Simulation summary

According to r²SCAN molecular dynamics, the As primary knock-on atom (PKA) in ordered In0.5Ga0.5As (zinc blende, CuAu-type order, NN shell 2 Ga + 2 In, N = 144 atoms, 0 K, recoil at ~3° to [-1-1-1] and 2° to the nearest bond, impact parameter 0.1 Å w.r.t. the In atom 2.6 Å ahead, one trajectory, E_recoil = 11.9 eV) has a kinetic energy of the struck atom (at 7.11 fs) of 10.76 eV, a kinetic energy of the struck atom (at 9.25 fs) of 9.80 eV, a kinetic energy of the struck atom (at 13.91 fs) of 6.49 eV, a kinetic energy of the struck atom (at 20.15 fs) of 1.43 eV, a kinetic energy of the struck atom (at 27.17 fs) of 0.13 eV and a kinetic energy of the struck atom (at 39.95 fs) of 1.72 eV.
At the r²SCAN molecular dynamics level, the N primary knock-on atom (PKA) in boron nitride [F-43m, cubic] (32.6 eV PKA bonded to 4 B, 184-atom supercell, 0 K, recoil along [-0.08 -1 -0.75], 33° from the direction to a bonded neighbor, impact parameter 0.4 Å relative to the N atom 2.5 Å ahead, single trajectory) shows a kinetic energy of the struck atom (at 27.34 fs) of 1.06 eV, a kinetic energy of the struck atom (at 39.51 fs) of 0.34 eV, a kinetic energy of the struck atom (at 57.96 fs) of 1.08 eV, a kinetic energy of the struck atom (at 88.26 fs) of 0.20 eV and a kinetic energy of the struck atom (at 130.58 fs) of 0.13 eV.
At the r²SCAN molecular dynamics level, the F primary knock-on atom (PKA) in aluminium trifluoride (α-AlF3, 2 Al neighbours, 176-atom supercell at 0 K, PKA ≈3° off a bond axis pointing away from that neighbour, 29° from the closest bond direction, 57° from c, impact parameter 0.8 Å with the F atom 5.0 Å ahead, single trajectory at E_PKA = 39.1 eV) shows a kinetic energy of the struck atom (at 342.76 fs) of 0.02 eV.
According to r²SCAN molecular dynamics, the Si primary knock-on atom (PKA) in trisilicon tetranitride (β-Si3N4 structure, PKA coordinated by 4 N, 182-atom supercell, 0 K, recoil direction ~3° from [0001] and 31° from the direction to a bonded neighbor, impact parameter 0.1 Å with the Si atom 2.9 Å ahead, single trajectory at a PKA energy of 106 eV) has a kinetic energy of the struck atom (at 36.84 fs) of 0.81 eV, a kinetic energy of the struck atom (at 55.32 fs) of 0.42 eV, a kinetic energy of the struck atom (at 83.38 fs) of 0.23 eV, a kinetic energy of the struck atom (at 123.72 fs) of 0.48 eV, a kinetic energy of the struck atom (at 183.8 fs) of 0.31 eV and a kinetic energy of the struck atom (at 276.33 fs) of 0.22 eV.